At the ωB97M-V/C-PCM//B3LYP-D4 level, the aqueous cleavage of the Si-O bond of Si(CH3)3-OSi(OH)3 (a cluster model of a silylated oxide or low-k film) by HF2⁻ with NH4⁺ (reactants plus 3 explicit H2O, preformed etchant complex conc. 1 M, direct non-adduct route) (remark: this method missed its lab check) shows a Gibbs energy of activation at 25 °C taken as the largest increase from the reactants or any preceding minimum of 89.7 kJ/mol and a log₁₀(k_TST/s⁻¹) per bond (25 °C, [preassociated etchant] = 1 M) of -2.9.
At the CCSD(T)//ωB97X-D3(BJ) level, gaseous Ge(OMe) (name: methoxogermanium) (remark: not checked against measurements) shows a vertical ionization energy of 6.89 eV, an adiabatic ionization energy of 6.46 eV, a vertical electron affinity of 0.51 eV, an electron affinity (adiabatic) of 0.69 eV and a vertical electron detachment energy of the anion of 0.83 eV.
At the HSE06 on r²SCAN geometries level, an O atom (bonded to 2 In and 1 Ga at 1.84 to 2.18 Å) in amorphous In-Ga-O with In:Ga = 2:1 (defect-free quenched configuration #2) (remark: such values missed their lab check; a learned potential made the glass) shows a ¹⁷O quadrupole coupling C_Q (eQV_zz/h) of 5.99 MHz.
According to DFT-r2SCAN, Ge (space group Fd-3m, no. 227) (compressive loading in the [110] direction, uniaxial stress state) has a minimum Christoffel stiffness over all directions and polarizations (14% strain in compression) of 3.1 GPa.
According to ωB97X-D3(BJ), gaseous FeF⁺ (quintet, cation of: iron monofluoride) has a ZPVE of 0.049 eV and a harmonic vibrational wavenumber of 791 cm-1.
At the rev-vdW-DF2//r²SCAN+rVV10 level, the reaction H* + H* → H2(g) (recombinative desorption) at neighbouring atoms of two dimers in one row (Si-H and Si-H) on H-covered Si(001)-(2×1) whose reaction site has one Sb atom directly underneath (2.36 nm² simulation cell) (remark: r2SCAN+rVV10 missed its lab check on barriers; its electronic state is in doubt) shows an E_act of 1.42 eV and a reverse barrier height with respect to the products in their adsorbed state of 0.34 eV.
According to DFT-PBEsol, perovskite SrTiO3 with 1 Ti replaced by Zr in a supercell of 4 formula units ((110) layer biaxially strained by 0%, P1 space group, pseudocubic a axis no longer than b) (remark: not checked against measurements; for one orientation of the dopants; the cell is polar, so this may be a frozen ferroelectric's response; omits the quantum motion that keeps real SrTiO3 non-polar; includes local shifts around the defects) has a formal-charge ionic polarization of 15.6 μC cm⁻².
At the HSE06 on r²SCAN+rVV10 geometries level, a free-standing (001) film of 6 cation layers cut from anatase (I41/amd) TiO2 (bare) (remark: not checked against measurements; these methods wrongly put other TiO2 phases below rutile) shows an energy difference ΔE relative to the bulk tetragonal rutile (P42/mnm) phase of 233.2 meV per cation and an E_bulk(parent crystal) − E_bulk(rutile, P42/mnm) of -91.7 meV per cation.
According to HSE06 on r²SCAN geometries, an In atom (neighbours O at 2.07, 2.10, 2.14 and 2.22 Å; nearest metal Zn at 3.23 Å; 2.11 Å from the defect) at an O vacancy (charge +1; the missing O was bonded to 2 In and 1 Ga; nearest metals Ga at 1.7 Å, In at 2.1 Å, In at 2.4 Å, Ga at 3.4 Å and Zn at 3.5 Å) in a-In–Ga–Zn–O with cation ratio In:Ga:Zn = 3:1:2 (remark: not checked against measurements; a learned potential made the glass; this method's Ga and In couplings were 30 to 70% too small in two measured radicals; the isotropic part lacks core polarization; this form is never the stable one in HSE06) has an a_iso(¹¹⁵In) of 917 MHz, a weakest principal hyperfine coupling to the indium-115 nucleus of 888 MHz, a principal ¹¹⁵In hyperfine coupling constant of intermediate magnitude of 891 MHz and a ¹¹⁵In hyperfine interaction along the principal axis of strongest coupling of 972 MHz.
At the PBE0-D3(BJ) on r²SCAN+rVV10 geometries level, the reaction Si-O + HF → Si-F + H-O of one molecule with one Si-O bond in amorphous SiOCN with 11% H (modelled as Si40O40N18C10H14) (mean over 3 typical bonds) (remark: the same calculation in r2SCAN+rVV10 missed its lab check on reaction energies; the glass is a bond-switching model; at some sites the attacked bond doesn't fully break) shows a ΔrE relative to the infinitely separated molecule and glass, negative if exoergic of 0.57 eV.
At the a collision-limit estimate on ωB97M(2)//PBE0-D3(BJ) level, the gas-phase reaction Sr(nacnac)2 → Sr(nacnac) + nacnac (nacnac: N,N'-dimethyl-2,4-pentanediiminato) (remark: not checked against measurements) shows an upper bound on log10(k∞/s⁻¹) at 200 °C of -22.1, an upper bound on log10(k∞/s⁻¹) at 300 °C of -14.7 and an upper bound on log10(k∞/s⁻¹) at 400 °C of -9.4.
At the DD-r²SCAN level, a substitutional Te impurity at the O site (Te_O) in monoclinic ZrO2 (space group P2_1/c, no. 14) (on O bonded to 4 Zr at 2.21 Å on average, magnetization 1 μB per cell at charge +3 and 0 μB per cell at charge +2, not the lowest-energy form at charge +2) (remark: it has rearranged away from the named sites; one charge is never the lowest (negative U); such barriers missed their lab check, and real ones can be far lower) shows an electron capture barrier Eb (classical, CCD, initial charge state q = +3) of 0.78 eV and a ΔEb for e⁻ capture (Marcus), initial charge state +3 of 0.74 eV.
At the RPBE//r²SCAN+rVV10 level, the reaction O-TiCl3* + H2O → O-TiCl2(OH)* + HCl (co-reactant's ligand exchange; following O-H* + TiCl4 → O-TiCl3* + HCl; the grafted Ti is bonded to one O and one OH of the surface) on amorphous InGaZnO4 with 6.9 OH/nm² (1.16 nm² simulation cell) (remark: r2SCAN+rVV10 missed its lab check on barriers; one patch of a glass that a learned potential made) shows an activation energy from the adsorbed state of 0.29 eV, an apparent activation energy (TS relative to the separated reactants) of 0.30 eV, a reverse barrier height with respect to the products in their adsorbed state of 0.14 eV and an effective energy barrier including the desorption step (largest climb from any state to any later state) of 0.55 eV.
According to transition-state theory on rev-vdW-DF2//r²SCAN+rVV10, dicarbonyl(cyclopentadienyl)(ethyl)ruthenium adsorbed on a full inhibitor layer of butanethiol (bound by BuSH → C4H9S* + ½ H2; 5.7 per nm²), less one molecule per cell, on bare Ru(0001) (1.57 nm² cell) (remark: not checked against measurements; with estimated vibrations) has a log10 of the molecular desorption rate constant in s⁻¹ at 150 °C of 12.9.
At the PBEsol on rescaled r²SCAN geometries level, H at an interstitial site (H_i) in W (space group Pm-3n, no. 223) (alternative low-energy site, H coordinated by 4 W, 1.79 Å from the nearest ideal W position) (remark: not checked against measurements) shows an energy above the r2SCAN ground-state configuration (H coordinated by 4 W, ZPE not included) of 0.24 eV.
At the ωB97M-V//ωB97X-D3(BJ) level, the gas-phase dissociative ionization e⁻ + Ni(CO)3(thf) → Ni(CO)2(thf) + CO⁺ + 2 e⁻ (thf: tetrahydrofuran) (remark: not checked against measurements) shows a 0 K thermochemical threshold energy of 15.14 eV.